DFT results

ordered LaP₀.₂As₀.₈ (Immm, orthorhombic), (010) surface plane, thickness t = 6.1 Å
functional: vdW-DF3-opt1
remark: doubtful: it includes the strain energy of another functional's geometry
surface energy σ: 0.7 J/m^2

NiVO₄ (C2/m, monoclinic), (001) surface plane, thickness t = 12.0 Å
functional: PBEsol
surface energy σ: 0.5 J/m^2

CuAlSe₂ (copper aluminum diselenide) (R3m, rhombohedral), (112̄0) surface plane, thickness t = 9.9 Å
functional: r2SCAN
surface energy σ: 0.3 J/m^2

Ti₆CoSe₂ (P6̄2m, hexagonal), (101̄0) surface plane, thickness t = 5.9 Å
functional: HSE06
remark: doubtful: it includes the strain energy of another functional's geometry
surface energy σ: 1.6 J/m^2

Zr₄NbC₄ (I4/m, tetragonal), (001) surface plane, thickness t = 4.7 Å
functional: PBEsol
surface energy σ: 1.9 J/m^2

ordered In₀.₆Ga₀.₄As₀.₂Sb₀.₈ (Cm, monoclinic), (010) surface plane, thickness t = 8.9 Å
functional: MACE-MPA-0+D3(BJ) (machine-learned potential)
surface energy σ: 0.6 J/m^2

Ti₂Ta₂C₃ (C2/m, monoclinic), (001) surface plane, thickness t = 5.2 Å
functional: r²SCAN+SOC
surface energy σ: 2.4 J/m^2

LaCoGe₃ (I4mm, tetragonal), (100) surface plane, thickness t = 8.6 Å
functional: MACE-MPA-0 (machine-learned potential)
surface energy σ: 1.0 J/m^2

Ru₂PtGa₃ (P4/mmm, tetragonal), (101) surface plane, thickness t = 8.6 Å
functional: HSE06
remark: doubtful: it includes the strain energy of another functional's geometry
surface energy σ: 2.2 J/m^2

Au₈Ag (I4/mmm, tetragonal), (110) surface plane, thickness t = 18.3 Å
functional: PET-OMat-S (machine-learned potential)
surface energy σ: 0.8 J/m^2

ordered Mg₀.₅Zn₀.₅O (P4̄m2, tetragonal), (100) surface plane, thickness t = 8.1 Å
functional: PBEsol
surface energy σ: 1.2 J/m^2

MgHfZrAg (P4mm, tetragonal), (110) surface plane, thickness t = 8.9 Å
functional: HSE06
remark: doubtful: it includes the strain energy of another functional's geometry
surface energy σ: 1.6 J/m^2